Calculated properties

rhombohedral SnGeO3 [R-3], hole carriers; r²SCAN + spin-orbit coupling; Seebeck coefficient at 600 K (doping 1e+18 per cm³): 503 μV/K; Seebeck coefficient at 600 K (doping 1e+19 per cm³): 308 μV/K; Seebeck coefficient at 600 K (doping 1e+20 per cm³): 133 μV/K
FeB-type HfSi; DFT (r2SCAN); thermal pressure at 300 K (a): 3.5 MPa/K; thermal pressure at 300 K (b): 3.5 MPa/K; thermal pressure at 300 K (c): 3.4 MPa/K
rock-salt ZrN; DFT (r2SCAN); rms displacement along one axis at 298 K (Zr): 0.056 Å; rms displacement along one axis at 298 K (N): 0.063 Å
cubic Hg3BeTe4 [P-43m], hole carriers; HSE06 + spin-orbit coupling; highest power factor over relaxation time (300 K): 6.5 ×10¹⁰ W/(m K² s); highest power factor over relaxation time (600 K): 18 ×10¹⁰ W/(m K² s); highest power factor over relaxation time (900 K): 35 ×10¹⁰ W/(m K² s)
ZnGaAlTe4 [I-4], holes; HSE06 + spin-orbit coupling; highest power factor over relaxation time (300 K): 6.5 ×10¹⁰ W/(m K² s); highest power factor over relaxation time (600 K): 19 ×10¹⁰ W/(m K² s); highest power factor over relaxation time (900 K): 36 ×10¹⁰ W/(m K² s)
cubic Sc3SnB [Pm-3m], hole carriers; r²SCAN + spin-orbit coupling (remark: The undoped crystal's own electrons and holes change the coefficient by 10 μV/K or more up to 10²¹ per cm³ at 300 K, up to 10²¹ at 600 K and up to 10²¹ at 900 K, and the second set's often at heavier doping and lower temperature too. Those values hang on the overlap, and on giving electrons and holes the same relaxation time. r2SCAN can close a real gap. HSE06 gives these bands no gap); highest power factor over relaxation time (300 K): 6.8 ×10¹⁰ W/(m K² s); highest power factor over relaxation time (600 K): 15 ×10¹⁰ W/(m K² s); highest power factor over relaxation time (900 K): 22 ×10¹⁰ W/(m K² s)
tetragonal CaHBr [P4/nmm], T = 300 K; r²SCAN+rVV10; frequency below which heat is carried in 100 nm grains (50%): 76 cm-1; frequency below which heat is carried in 100 nm grains (90%): 175 cm-1
zinc-blende GeSi [F-43m], electrons; HSE06 + spin-orbit coupling; Seebeck coefficient at 300 K (doping 1e+18 per cm³): -508 μV/K; Seebeck coefficient at 300 K (doping 1e+19 per cm³): -312 μV/K; Seebeck coefficient at 300 K (doping 1e+20 per cm³): -134 μV/K; Seebeck coefficient at 300 K (doping 1e+21 per cm³): -37 μV/K
orthorhombic BaCu2O3 [Cmmm]; PBEsol+U; highest polar longitudinal frequency: 647 cm-1
monoclinic Sc4Se5S [C2/m]; DFT (r2SCAN) (remark: without LO-TO splitting); highest zone-center phonon frequency: 318 cm-1
β-CuB4O7, T = 600 K; DFT (r2SCAN); median free path (heat carriers): 32 nm; median speed (heat carriers): 5.1 km/s; median lifetime (heat carriers): 6.9 ps
triclinic Ca2(SO3)(SO4) [P-1], hole carriers; r²SCAN + spin-orbit coupling (remark: The holes are so heavy that they may hop rather than move in bands, which the calculation assumes); Seebeck coefficient at 600 K (doping 1e+18 per cm³): 756 μV/K; Seebeck coefficient at 600 K (doping 1e+19 per cm³): 558 μV/K; Seebeck coefficient at 600 K (doping 1e+20 per cm³): 360 μV/K; Seebeck coefficient at 600 K (doping 1e+21 per cm³): 162 μV/K